Calculated properties

Crystal; Space group; System; Method; Result
tetragonal TaPt₆Sn; P4/mmm; -; LDA; density of states N(E) averaged over approximately EF ± 0.2 eV 0.557 states/eV per atom
tetragonal V₂Pt₃Zn; P4/mmm; +1.5% strain along [001], no Poisson relaxation; HSE06; "density of states N(E) averaged over approximately EF ± 0.2 eV 0.400 states/eV per atom; total energy per atom referenced to zero strain 3.542 meV per atom; uniaxial normal stress (compression negative) 5.036 GPa"
orthorhombic NiSnSb; Pmn2₁; -; PBEsol; "density of states N(E) averaged over approximately EF ± 0.2 eV 0.313 states/eV per atom; Drude ħω_p (rms average over x, y and z) 4.785 eV; ρ × λ (directional average) 17.12 10⁻¹⁶ Ω m²"
YAg2Zn2; I4/mmm; -; PBEsol; density of states N(E) averaged over approximately EF ± 0.2 eV 0.532 states/eV per atom
orthorhombic Nb₅Pb; Cmmm; -; PBEsol; "density of states N(E) averaged over approximately EF ± 0.2 eV 0.841 states/eV per atom; Voigt–Reuss–Hill shear modulus 54.99 GPa; VRH-averaged elastic modulus E 148.9 GPa; Poisson's ratio νH in the Hill approximation 0.354; polycrystalline longitudinal sound velocity 4.900 km/s; transverse elastic wave velocity in the polycrystal 2.331 km/s"
rhombohedral perovskite LaCuO₃; -; -; AM05; density of states N(E) averaged over approximately EF ± 0.2 eV 0.278 states/eV per atom
hexagonal LiCuZn₂; P6₃/mmc; -; HSE06; density of states N(E) averaged over approximately EF ± 0.2 eV 0.410 states/eV per atom
cubic BiTe; Fm-3m; same cell size and shape as InTe; WC; "density of states N(E) averaged over approximately EF ± 0.2 eV 0.711 states/eV per atom; Fermi-surface average of vF 13.02 10⁵ m/s"